First-principles data

[DFT (r2SCAN)] tetragonal La₂Mg₃Sc (P4/mmm): largest spin moment within a sphere = 0.15 μB
[r2SCAN+rVV10] monoclinic Br₆KNa₂Tl₃ (C2/m): theoretical band gap = 3.31 eV
[DFT (r2SCAN)] orthorhombic Li₂O₃Pa (Cmmm): nearest neighbours (Li–O) = 1.88 Å, nearest neighbours (Pa–O) = 2.26 Å
[DFT (r2SCAN)] hexagonal Ga₃GdNi₂ (P6/mmm): plasma frequency = 4.58 eV, rms Fermi velocity = 5.23 ×10⁵ m/s, resistivity times mean free path = 13.2 ×10⁻¹⁶ Ω m², lowest plasma frequency = 4.42 eV, highest plasma frequency = 4.88 eV, resistivity times mean free path along best axis = 12.2 ×10⁻¹⁶ Ω m²
[r2SCAN+U] rhombohedral Cs₂Cu₃F₁₂Zr (R3̄m): electrons per atom (filled shells, Cs 5p) = 6.0, band centre from the valence band top (filled shells, Cs 5p) = -5.79 eV, electrons per atom (filled shells, Cu 3d) = 9.1, band centre from the valence band top (filled shells, Cu 3d) = -2.43 eV, electrons per atom (filled shells, Zr 4d) = 1.5, band centre from the valence band top (filled shells, Zr 4d) = -3.95 eV
[r2SCAN+rVV10] rhombohedral Rb₄S₈SbY₃ (R3̄m): electron effective mass = 0.68 m_e
[r2SCAN+U] monoclinic As₂MgNiO₇ (P2₁/c): largest spin moment within a sphere = 1.70 μB, best other order less best altermagnet = -0.6 meV per magnetic atom
[hybrid DFT (HSE06)] monoclinic CrHf₂K₂S₆ (C2/m): theoretical least direct gap = 1.56 eV, theoretical band gap with spin-orbit coupling = 1.49 eV
[r2SCAN+U shifted to the HSE06 gap] monoclinic BaF₇MgV (P2₁/c): refractive index at 589 nm (at 25° from a) = 1.50, refractive index at 589 nm (along b) = 1.53, refractive index at 589 nm (at 28° from c) = 1.54
[r2SCAN+rVV10] triclinic C₈H₁₆BaN₄O₉S₂ (P1̄): electron effective mass = 35.00 m_e
[r2SCAN+rVV10 shifted to the HSE06 gap] orthorhombic BaSc₂Te₄ (Cmcm): refractive index at long wavelengths = 3.04, electronic permittivity = 9.25, refractive index at 589 nm = 3.82, birefringence at long wavelengths = 0.102, birefringence at 589 nm = 0.304, onset of direct absorption at 1 per μm = 1.36 eV
[DFT (r2SCAN)] triclinic Cm₄Se₇S (P1): nearest neighbours (Se–Se) = 2.49 Å, nearest neighbours (Cm–S) = 2.88 Å, nearest neighbours (Cm–Se) = 2.94 Å
[r2SCAN+rVV10] rhombohedral EuI₆Sn₂ (R3̄m): theoretical least direct gap = 0.36 eV, theoretical band gap with spin-orbit coupling = 0.12 eV
[DFT (r2SCAN)] orthorhombic Ca₂Ga₅Sn (Cmcm): volume = 22.1 Å³/atom
[r2SCAN + SOC] orthorhombic Al₃CrRh₄ (Pmmm): magnetic anisotropy constant = 0.086 MJ/m³, magnetic anisotropy energy = 0.058 meV per magnetic atom
[DFT (r2SCAN)] orthorhombic MgMn₄Pd₅ (Pmmm): mean Bader basin volume (Mg) = 5.5 Å³, mean Bader basin volume (Mn) = 11.6 Å³, mean Bader basin volume (Pd) = 19.5 Å³